Simulation summary

crystal	symmetry	functional	result
AgUF6	#132	harmonic phonons (r2SCAN+U, with PBEsol+U's Born charges)	minimum phonon frequency over cell-doubling q-points calculated with r2SCAN+U (negative values indicate imaginary modes) 13 cm⁻¹; highest zone-centre mode frequency from r²SCAN+U, neglecting LO–TO splitting 582 cm⁻¹; wavenumber of the largest imaginary mode at the r²SCAN+U level (written as negative, 0 if absent) -33 cm⁻¹; r2SCAN+U frequency of the lowest zone-center optical mode (imaginary reported as negative) -33 cm⁻¹; highest lattice vibrational frequency from r2SCAN with a Hubbard U correction 583 cm⁻¹
Gd3CuO6	#2	harmonic phonons (r2SCAN+U, with PBEsol's Born charges)	minimum phonon frequency over cell-doubling q-points calculated with r2SCAN+U (negative values indicate imaginary modes) -34 cm⁻¹; highest zone-centre mode frequency from r²SCAN+U, neglecting LO–TO splitting 629 cm⁻¹; wavenumber of the largest imaginary mode at the r²SCAN+U level (written as negative, 0 if absent) -34 cm⁻¹; r2SCAN+U frequency of the lowest zone-center optical mode (imaginary reported as negative) 73 cm⁻¹; highest lattice vibrational frequency from r2SCAN with a Hubbard U correction 648 cm⁻¹; lowest vibrational frequency across q = 0 optical modes and modes at cell-doubling wavevectors, calculated with r2SCAN+U -34 cm⁻¹
K2Cu9CdV6O26	#6	harmonic phonons (r2SCAN+U, with PBEsol+U's Born charges)	minimum phonon frequency over cell-doubling q-points calculated with r2SCAN+U (negative values indicate imaginary modes) -3 cm⁻¹; highest zone-centre mode frequency from r²SCAN+U, neglecting LO–TO splitting 951 cm⁻¹; r2SCAN+U frequency of the lowest zone-center optical mode (imaginary reported as negative) 32 cm⁻¹; highest lattice vibrational frequency from r2SCAN with a Hubbard U correction 990 cm⁻¹